Simulation summary

| crystal | symmetry | theory | result |
|---|---|---|---|
| monoclinic bismuth sesquioxide | P2_1/c, monoclinic | r²SCAN | rms displacement along one axis at 298 K (Bi) 0.100 Å; rms displacement along one axis at 298 K (O) 0.119 Å |
| chalcopyrite SnMgP2 | - | r²SCAN | rms displacement along one axis at 298 K (Mg) 0.111 Å; rms displacement along one axis at 298 K (Sn) 0.095 Å; rms displacement along one axis at 298 K (P) 0.098 Å |
| Y2GeO5 | Pnma | r²SCAN | rms displacement along one axis at 298 K (Y) 0.064 Å; rms displacement along one axis at 298 K (Ge) 0.058 Å; rms displacement along one axis at 298 K (O) 0.076 Å |
| rhombohedral ZnNaHSe | R-3m, rhombohedral | r²SCAN | rms displacement along one axis at 298 K (Na) 0.157 Å; rms displacement along one axis at 298 K (Zn) 0.120 Å; rms displacement along one axis at 298 K (H) 0.188 Å; rms displacement along one axis at 298 K (Se) 0.114 Å |
| cubic Sc2ZnO4 | Fd-3m, cubic | r²SCAN | rms displacement along one axis at 298 K (Zn) 0.075 Å; rms displacement along one axis at 298 K (Sc) 0.067 Å; rms displacement along one axis at 298 K (O) 0.070 Å |
| tetragonal NiCs2O2 | I4/mmm, tetragonal | r2SCAN+U+rVV10 | rms displacement along one axis at 298 K (Cs) 0.145 Å; rms displacement along one axis at 298 K (Ni) 0.136 Å; rms displacement along one axis at 298 K (O) 0.162 Å |
| SrCaB5O9Cl·H2O | P1 | r²SCAN | rms displacement along one axis at 298 K (Sr) 0.113 Å; rms displacement along one axis at 298 K (Ca) 0.093 Å; rms displacement along one axis at 298 K (H) 0.174 Å; rms displacement along one axis at 298 K (B) 0.074 Å; rms displacement along one axis at 298 K (O) 0.090 Å; rms displacement along one axis at 298 K (Cl) 0.130 Å |
| trigonal Al2YGe2 | P-3m1, trigonal | r²SCAN | rms displacement along one axis at 298 K (Y) 0.086 Å; rms displacement along one axis at 298 K (Al) 0.093 Å; rms displacement along one axis at 298 K (Ge) 0.084 Å |
| AgGaSiSe4 | I-4 | r2SCAN+rVV10 | rms displacement along one axis at 298 K (Ag) 0.157 Å; rms displacement along one axis at 298 K (Ga) 0.110 Å; rms displacement along one axis at 298 K (Si) 0.106 Å; rms displacement along one axis at 298 K (Se) 0.117 Å |
| tetragonal niobium monoarsenide | I4_1md, tetragonal | r²SCAN | rms displacement along one axis at 298 K (Nb) 0.055 Å; rms displacement along one axis at 298 K (As) 0.059 Å |
| monoclinic SrBaAs4 | Pm, monoclinic | r2SCAN+rVV10 | rms displacement along one axis at 298 K (Ba) 0.102 Å; rms displacement along one axis at 298 K (Sr) 0.103 Å; rms displacement along one axis at 298 K (As) 0.109 Å |
| orthorhombic PtPd2MgO6 | Cmmm, orthorhombic | r²SCAN | rms displacement along one axis at 298 K (Mg) 0.094 Å; rms displacement along one axis at 298 K (Pd) 0.053 Å; rms displacement along one axis at 298 K (Pt) 0.054 Å; rms displacement along one axis at 298 K (O) 0.069 Å |
| hexagonal barium aluminum borate difluoride | P-62c, hexagonal | r²SCAN | rms displacement along one axis at 298 K (Ba) 0.088 Å; rms displacement along one axis at 298 K (Al) 0.076 Å; rms displacement along one axis at 298 K (B) 0.078 Å; rms displacement along one axis at 298 K (O) 0.092 Å; rms displacement along one axis at 298 K (F) 0.111 Å |
| monoclinic VCaOS2 | C2/m, monoclinic | r²SCAN | rms displacement along one axis at 298 K (Ca) 0.094 Å; rms displacement along one axis at 298 K (V) 0.104 Å; rms displacement along one axis at 298 K (O) 0.085 Å; rms displacement along one axis at 298 K (S) 0.087 Å |
| monoclinic Ba2CoB2O6 | C2/m, monoclinic | r2SCAN+U | rms displacement along one axis at 298 K (Ba) 0.090 Å; rms displacement along one axis at 298 K (Co) 0.086 Å; rms displacement along one axis at 298 K (B) 0.083 Å; rms displacement along one axis at 298 K (O) 0.102 Å |
| rhombohedral IrYBa3O6 | R-3c, rhombohedral | r²SCAN | rms displacement along one axis at 298 K (Ba) 0.079 Å; rms displacement along one axis at 298 K (Y) 0.065 Å; rms displacement along one axis at 298 K (Ir) 0.059 Å; rms displacement along one axis at 298 K (O) 0.085 Å |
| monoclinic Zn2SrK2O4 | C2/m, monoclinic | r²SCAN | rms displacement along one axis at 298 K (K) 0.127 Å; rms displacement along one axis at 298 K (Sr) 0.086 Å; rms displacement along one axis at 298 K (Zn) 0.098 Å; rms displacement along one axis at 298 K (O) 0.096 Å |
| orthorhombic InBaP | Pnma, orthorhombic | r2SCAN+rVV10 | rms displacement along one axis at 298 K (Ba) 0.103 Å; rms displacement along one axis at 298 K (In) 0.100 Å; rms displacement along one axis at 298 K (P) 0.104 Å |
| orthorhombic Pt3CaO6 | Cmmm, orthorhombic | r²SCAN | rms displacement along one axis at 298 K (Ca) 0.079 Å; rms displacement along one axis at 298 K (Pt) 0.051 Å; rms displacement along one axis at 298 K (O) 0.068 Å |
| rhombohedral AlCuF6 | R-3, rhombohedral | r²SCAN | rms displacement along one axis at 298 K (Cu) 0.062 Å; rms displacement along one axis at 298 K (Al) 0.065 Å; rms displacement along one axis at 298 K (F) 0.088 Å |
| orthorhombic VZrP | Pnma, orthorhombic | r²SCAN | rms displacement along one axis at 298 K (Zr) 0.055 Å; rms displacement along one axis at 298 K (V) 0.058 Å; rms displacement along one axis at 298 K (P) 0.061 Å |
| orthorhombic Pd3S | Cmcm, orthorhombic | r²SCAN | rms displacement along one axis at 298 K (Pd) 0.095 Å; rms displacement along one axis at 298 K (S) 0.082 Å |
| cubic Laves phase Fe2Zr | - | r²SCAN | rms displacement along one axis at 298 K (Zr) 0.068 Å; rms displacement along one axis at 298 K (Fe) 0.065 Å |
| orthorhombic In2BaO4 | Pnma, orthorhombic | r²SCAN | rms displacement along one axis at 298 K (Ba) 0.075 Å; rms displacement along one axis at 298 K (In) 0.066 Å; rms displacement along one axis at 298 K (O) 0.079 Å |
| Ga2AlCrO6 | R3 | r2SCAN+U | rms displacement along one axis at 298 K (Ga) 0.058 Å; rms displacement along one axis at 298 K (Al) 0.057 Å; rms displacement along one axis at 298 K (Cr) 0.051 Å; rms displacement along one axis at 298 K (O) 0.062 Å |
| β-molybdenum monoboride | Cmcm, orthorhombic | r²SCAN | rms displacement along one axis at 298 K (Mo) 0.047 Å; rms displacement along one axis at 298 K (B) 0.062 Å |
| A15 CoV3 | - | r²SCAN | rms displacement along one axis at 298 K (V) 0.060 Å; rms displacement along one axis at 298 K (Co) 0.061 Å |
| tetragonal ScCaS2F | P4/nmm, tetragonal | r²SCAN | rms displacement along one axis at 298 K (Ca) 0.090 Å; rms displacement along one axis at 298 K (Sc) 0.092 Å; rms displacement along one axis at 298 K (S) 0.092 Å; rms displacement along one axis at 298 K (F) 0.094 Å |
| spinel magnesium thioindate | - | r²SCAN | rms displacement along one axis at 298 K (Mg) 0.103 Å; rms displacement along one axis at 298 K (In) 0.103 Å; rms displacement along one axis at 298 K (S) 0.095 Å |
| hexagonal V2CAs | P6_3/mmc, hexagonal | r²SCAN | rms displacement along one axis at 298 K (V) 0.058 Å; rms displacement along one axis at 298 K (C) 0.063 Å; rms displacement along one axis at 298 K (As) 0.058 Å |
| rhombohedral Au3Rb2FrSb2 | R-3m, rhombohedral | r2SCAN+rVV10 | rms displacement along one axis at 298 K (Fr) 0.172 Å; rms displacement along one axis at 298 K (Rb) 0.160 Å; rms displacement along one axis at 298 K (Au) 0.184 Å; rms displacement along one axis at 298 K (Sb) 0.148 Å |
| GaAlF6 | R-3 | r²SCAN | rms displacement along one axis at 298 K (Ga) 0.065 Å; rms displacement along one axis at 298 K (Al) 0.067 Å; rms displacement along one axis at 298 K (F) 0.091 Å |